{"compound": "unpassivated clean GaAs(110) surface", "system": "reaction Sn (adatom) + Ga (top layer) → Sn (top layer) + Ga (adatom) (an adatom's exchange into the top layer), lateral cell area of 1.35 nm²", "method": "transition-state theory on RPBE//r²SCAN+rVV10", "remark": "not checked against measurements", "log₁₀ of the first-order rate constant for barrier crossing at 400 °C, in s⁻¹": 5.9, "log₁₀ of the first-order rate constant for barrier crossing at 550 °C, in s⁻¹": 7.2, "log₁₀ of the first-order rate constant for barrier crossing at 700 °C, in s⁻¹": 8.1}
{"compound": "amorphous In-Ga-Zn oxide (In:Ga:Zn = 5:1:6)", "system": "Zn atom (bonded to 4 O; to 5 O without the defect; 2.38 Å from the defect) at an O vacancy holding two H (charge +2; as one H on metal and a hydroxyl; the missing O was bonded to 1 In and 3 Zn; nearest metals Zn at 1.8 Å, In at 2.0 Å, Zn at 2.4 Å, Zn at 2.4 Å and In at 3.6 Å)", "method": "r²SCAN", "remark": "not checked against measurements; a learned potential made the glass; includes a lasting rearrangement of the glass; without the cell's charged background, about 0.2 eV higher per unit of positive charge; with the core hole its sign may differ", "initial-state contribution to the Zn 1s binding energy shift from the average over Zn atoms in the defect-free film [eV]": 0.23, "Zn 1s binding energy shift in the initial-state approximation, relative to the same atom without the defect [eV]": 0.54}
{"compound": "BC adsorbed on the Al-terminated Al3Ti(110) surface", "method": "r²SCAN+rVV10//rev-vdW-DF2", "remark": "the same calculation in rev-vdW-DF2 missed its lab check", "E_f [BH3(g)/CH4(g)/H2(g) reference] [eV]": 0.95}
{"compound": "amorphous Al2O3 with 7.2 OH per nm²", "system": "reaction O-H* + Mo(PhEt)2 → O-Mo(PhEt)(PhEt·H)* (Mo(PhEt)2 = bis(ethylbenzene)molybdenum) at a full inhibitor layer of acetylacetone (enol) (bound by Hacac + OH* → C5H7O2* + H2O; 3.6 per nm²), 1.11 nm² cell", "method": "HSE06-D3(BJ)//r²SCAN+rVV10", "remark": "not checked against measurements; a higher saddle may lie on the way; crowded by its periodic images; one patch of a glass that a learned potential made; the slab has a lower form", "energy barrier with respect to the adsorbed state [eV]": 5.17}
{"compound": "V_O with H and F added, near the amorphous Al2O3/amorphous InGaZnO4 interface", "system": "z = 0.7 Å into amorphous InGaZnO4, with z = 0 at interface 2", "method": "HSE06", "remark": "one site in one model; a lower structure may be missing; an unsure charge correction; not checked against measurements", "binding energy (positive if bound) relative to a free H atom and a free F atom (charge +2 before and after) [eV]": 8.86, "binding energy (positive if bound) relative to a free H atom and a free F atom (Fermi level at the VBM of amorphous InGaZnO4) [eV]": 8.86, "binding energy (positive if bound) relative to a free H atom and a free F atom (Fermi level at mid-gap of amorphous InGaZnO4) [eV]": 8.86, "binding energy (positive if bound) relative to a free H atom and a free F atom (Fermi level at the CBM of amorphous InGaZnO4) [eV]": 8.86}
{"compound": "initially clean Cu(110) after adsorption of 5.6 Cl atoms per nm²", "system": "A = 0.72 nm² per surface cell", "method": "r²SCAN+rVV10", "n_bb,broken per simulation cell": 0.0}
{"compound": "clean (0001) surface of ruthenium", "system": "reaction [C6H5N]H* + HfCp(NMe2)3 → [C6H5N]Hf(C5H5)(NMe2)2* + HNMe2 (HfCp(NMe2)3 = (cyclopentadienyl)tris(dimethylamido)hafnium) at a full inhibitor layer of aniline (bound by aniline → C6H6N* + ½ H2; 1.9 per nm²), A = 1.57 nm², P = 10 Pa", "method": "transition-state theory on rev-vdW-DF2//r²SCAN+rVV10", "remark": "not checked against measurements; with estimated vibrations", "log10(net TOF / s⁻¹) at 150 °C, without competing reactions": -3.8, "log10(net TOF / s⁻¹) at 250 °C, without competing reactions": -4.4, "log10(net TOF / s⁻¹) at 350 °C, without competing reactions": -4.8}
{"compound": "HfF4(100) with one added HfF4 unit", "system": "reaction Hf* + 4 F* + 4 Sn(acac)2(g) → Hf(acac)4(g) + 4 SnF(acac)(g) at the added Hf atom (originally bonded to 6 F), 1.52 nm² cell", "method": "rev-vdW-DF2//r²SCAN+rVV10", "remark": "r2SCAN+rVV10 missed its lab check on which materials etch", "ΔE_rxn per atom removed (overall reaction) [eV]": 0.69}
{"compound": "H-terminated Ge(110) except at the reaction site", "system": "reaction Si3H8(g) → SiH(SiH3)2* + H* (dissociative adsorption) at two bonded surface atoms (bare Ge and bare Ge), lateral cell area of 1.36 nm²", "method": "r²SCAN+rVV10", "remark": "not checked against measurements", "adsorption energy before reaction, E(adsorbed) − E(separated) [eV]": -0.54, "reaction energy relative to the separated reactants [eV]": -1.84}
{"compound": "perovskite GdScO3", "system": "(001) film at -2% biaxial strain, space group P21/m, pseudocubic axes a ≤ b, single domain at 0 K and fixed strain", "method": "r²SCAN+rVV10 with PBEsol's Born charges and ε∞", "remark": "not checked against measurements", "smallest principal value of the zero-frequency dielectric tensor": 19.6, "middle eigenvalue of ε_static": 25.5, "static dielectric constant κ along the highest-permittivity principal axis": 27.0}
{"compound": "V_O in a-In-Ga-Zn-O (In:Ga:Zn = 2:1:1)", "system": "site mean, E_F set to the CBM, μ = ½E(O2)", "method": "DD-PBE0", "remark": "a learned potential made the glass; not checked against measurements; some of its traps are shallow in r2SCAN, and may ionise in a larger cell", "defect formation energy, q = 0 [eV]": 3.49}
{"compound": "2H-Se2W", "system": "N_{Se}, 2H polytype, at the measured lattice, charge -1, atom: Se with 3 W at 2.54 Å and 1 N at 2.85 Å, 2.9 Å from the defect", "method": "PBEsol ΔSCF on r²SCAN geometries", "remark": "such values missed their lab check, which had only other elements", "binding-energy shift of the Se 3d photoemission peak from its position in the defect-free material [eV]": -0.52}
{"compound": "perovskite SrTiO3/CaHfO3 (111) superlattice", "system": "period of 3 + 1 cation planes, relaxed to zero stress", "method": "PBEsol", "remark": "not checked against measurements", "energy with respect to 0.75 SrTiO3 + 0.25 CaHfO3 in their perovskite phases [meV per formula unit]": 90.7}
{"compound": "gas-phase reaction Sn(SiMe3)Cl3 → SnCl3 + SiMe3", "method": "a collision-limit estimate on ωB97M(2)//PBE0-D3(BJ)", "remark": "not checked against measurements", "log10 of an upper bound on the high-pressure rate constant in s⁻¹ at 200 °C": -15.2, "log10 of an upper bound on the high-pressure rate constant in s⁻¹ at 300 °C": -9.2, "log10 of an upper bound on the high-pressure rate constant in s⁻¹ at 400 °C": -5.0}
{"compound": "AlEt3 adsorbed on a free monolayer of MoS2, with one top S in 16 missing", "system": "coverage 0.72 × 10¹⁴ cm⁻², molecular state", "method": "rev-vdW-DF2//r²SCAN+rVV10", "remark": "not checked against measurements; counts from the monomer, though the vapour can be largely dimers", "E_ad (negative values indicate attraction to the surface) [eV]": -0.79}
{"compound": "InGaZnO4 quenched into the amorphous state at 3 K ps⁻¹", "system": "Zn atom (bonded to 4 O and 1 H; to 5 O without the defect; 1.76 Å from the defect) at an O vacancy holding one H (charge -1; as H on metal; the missing O was bonded to 1 In, 1 Ga and 1 Zn; nearest metals In at 1.7 Å, Ga at 1.8 Å, Zn at 2.1 Å, Zn at 2.8 Å and Ga at 3.1 Å)", "method": "r²SCAN", "remark": "such values missed their lab check; a learned potential made the glass; metals trap two of the electrons, and in HSE06 such forms are almost never as stable as charge +1", "C_Q(⁶⁷Zn) [MHz]": 22.8, "quadrupolar asymmetry parameter η_Q": 0.42}